Simulation summary

ordered In0.5Ga0.5Se, atomically thin sheet, bilayer, one layer rotated by 180°, Se directly above Se by LDA (remark: doubtful) → electron affinity 5.0 eV
SbGaSe2S, sheet, two layers, parallel, Se over S by LDA (remark: doubtful) → electron affinity 4.9 eV